1. α-cristobalite SiO2(101) with 4.9 single silanols per nm², band of the Zr-O stretch of OH bonded to Zr (the lower in wavenumber of 2 such; 2 modes per cell) at the reacting site before the step Zr-O-H* + Hf(NMe2)4 → Zr-O-Hf(NMe2)3* + HNMe2 (earlier: ZrCl4 binds at O-H and loses Cl as HCl, then H2O replaces the grafted group's Cl with OH, releasing HCl (three times)), 1.6 nm² cell: r²SCAN+rVV10 (remark: such values missed their lab check in r2SCAN+rVV10; less sure, as it couples to atoms that were held) harmonic wavenumber (intensity-weighted mean) 569 cm-1, harmonic wavenumber with D in place of H 559 cm-1